First-principles data

1. sulvanite Cu₃NbS₄: DFT-LDA formation enthalpy -0.70 eV per atom
2. SrCaTiO₄ in I4mm, #107: DFT (PBE) formation enthalpy -3.06 eV per atom
3. ordered Sn₀.₂₅Ge₀.₇₅O₂ in C2/m, #12: DFT-LDA formation enthalpy -2.06 eV per atom
4. K₂MoCl₃Br₃ in R3m, #160: MACE-MPA-0 (machine-learned potential) formation enthalpy -1.40 eV per atom
5. BaPbSn₂O₆ in Imm2, #44: MACE-MPA-0 (machine-learned potential) formation enthalpy -1.94 eV per atom
6. KCaCl₃ in Pm-3m, #221: revPBE+D3(BJ) (remark: doubtful: it includes the strain energy of another functional's geometry) formation enthalpy -2.40 eV per atom [measured: KCaCl3 (orthorhombic, Pnma): formation enthalpy = -1244.3 kJ/mol (298 K)]
7. LiLa₄NiO₈ in Cmmm, #65: PBE+U formation enthalpy -3.20 eV per atom
8. h-BN: SevenNet-0 (machine-learned potential) (remark: doubtful: it includes the strain energy of another functional's geometry) formation enthalpy -1.33 eV per atom [measured: formation enthalpy = -60.7 kcal/mol (hexagonal, 298 K, combustion calorimetry)]
9. SnO₂ in P6₄22, #181: DFT (PBE) (remark: doubtful: it includes the strain energy of another functional's geometry) formation enthalpy -1.26 eV per atom [measured: SnO2 (tetragonal, P42/mnm): formation enthalpy = -580.7 kJ/mol, or -2.006 eV/atom (298 K)]
10. ScAlO₃ in I4/mcm, #140: MS2 (remark: doubtful: it includes the strain energy of another functional's geometry) formation enthalpy -3.32 eV per atom
11. Ge₂BiSbTe₅ in R3m, #160: MACE-MPA-0 (machine-learned potential) (remark: doubtful: it includes the strain energy of another functional's geometry) formation enthalpy -0.16 eV per atom
12. BiVO₄ in P2/m, #10: DFT (PBE) formation enthalpy -1.51 eV per atom